Calculated properties

With r²SCANh, we obtain for monoclinic ZnWO3F2 (C2/m) a calculated energy band gap of 4.86 eV.
Calculations on CrP (P-6m2) with r²SCAN yield a transport spin polarization (negative if minority spins dominate) of 0.00 %, a minimum directional plasma frequency of 4.25 eV, a max. eigenvalue of the ωp tensor of 4.58 eV, a ρλ product of 11.6 10⁻¹⁶ Ω m², a ρλ figure of merit along the optimum axis of 10.9 10⁻¹⁶ Ω m² and a (ρλ)_max (worst axis) of 12.0 10⁻¹⁶ Ω m².
Calculations on rhombohedral SrSn2As2 (R-3m) with r²SCAN yield a shear modulus of elasticity of 33 GPa and a Young's modulus E of 79 GPa.
With r²SCAN+U, we obtain for rhombohedral MgMnF6 (R-3) a volume per atom of 11.7 Å3/atom.
Calculations on triclinic Cu4B4TeSe7 (P1) with HSE yield a static dielectric constant κ of 8.7.
With r²SCAN, we obtain for trigonal NaV2Co2Sb3 (P3m1) a volume per atom of 19.6 Å3/atom.
Calculations on the (100) surface of Sc3CdC (Pm-3m) with r²SCAN yield a specific surface energy of 1.28 J m-2.
Calculations on LaNdO2Te (I4mm) with HSE yield an E_form of -3.12 eV/atom.
Calculations on orthorhombic LiAl2TaN4 (Pmn21) with r²SCAN yield a volume per atom of 11.4 Å3/atom.
Calculations on monoclinic LiBe2AlGe4S8Cl8 (C2) with r²SCAN yield a shear modulus of elasticity of 8 GPa and a Young's modulus E of 18 GPa.
Calculations on tetragonal TaMo2Si6(107) surface (I4/mmm) with r²SCAN yield a specific surface energy of 2.30 J m-2.
With r²SCAN, we obtain for Ti3AlB8 (P6/mmm) an E_form of -0.82 eV/atom.
With perturbation theory (r²SCAN), we obtain for chalcopyrite silver indium ditelluride (temperature: 900, bands: hse06, carriers: holes, doping: 19) an electronic relative permittivity εel provided to AMSET of 9.7.
Calculations on BaSeF (C2/m) with r²SCANh yield a volume per atom of 25.3 Å3/atom.
Calculations on SmBiV2W2O12 (P21) with r²SCAN+U yield a phonon mean free path at 50% cumulative lattice thermal conductivity at 300 K (BTE, r2SCAN+U) of 33.3 nm and a four-phonon contribution to the total scattering rate of heat-carrying phonons at 300 K (BTE, r2SCAN+U) of 5.5 %.
Calculations on hexagonal Er5Si3 (P63/mcm) with r²SCAN+rVV10 yield a shear modulus of elasticity of 63 GPa and a Young's modulus E of 151 GPa.
Calculations on cubic WFeGe (F-43m) (temperature: 300) with Boltzmann equation in r²SCAN+rVV10 yield an average κ_lat (r2SCAN+vdW, 300 K) of 36.1 W/(m K), a lattice thermal conductivity along the least conductive direction at 300 K (BTE, r2SCAN) of 36.13 W/(m K), an anisotropy factor κ_lat(max)/κ_lat(min) at T = 300 K from the BTE with the r2SCAN meta-GGA of 1.00, a ⟨Γ/ω⟩ (phonon BTE, r2SCAN, 300 K) of 0.41 % and a coherence fraction κC/(κP + κC) at 300 K from r2SCAN BTE calculations of 0.13 %.
With HSE, we obtain for orthorhombic NaAg2TaSeS3 (Pmn21) a calculated Eg^dir of 2.78 eV.
With Meep, on r²SCAN, we obtain for orthorhombic MnRuSn (Pnma) a dense-line contrast of the mask of 94.4 % and a best focus (BF) difference between two pitches on the photomask of 6.9 nm.
Calculations on orthorhombic CdZnInOF5 (Pca21) with r²SCAN+rVV10 yield a shear modulus of elasticity of 35 GPa and a Young's modulus E of 94 GPa.
Calculations on hexagonal Pa2Fe3Co (P63/mmc) with r²SCAN yield a hyperbolic bandwidth of 0.00 eV, a CIE 1976 a,b chroma of 2, a L* of 82, a CIE a* of 0.00, a b* of 2 and a minimum ħω_p over polarizations of 2.87 eV.
Calculations on CsAuP (Cmce) with r²SCAN+rVV10 yield a shear modulus of elasticity of 11 GPa and a Young's modulus E of 28 GPa.
Calculations on orthorhombic LiGeNbO5(102) surface (Pnma) (another cut) with r²SCAN+rVV10 yield a specific surface energy of 1.17 J m-2.
With r²SCAN+rVV10, we obtain for cubic SbBr4(331) surface (Fd-3m) a WF of 6.03 eV.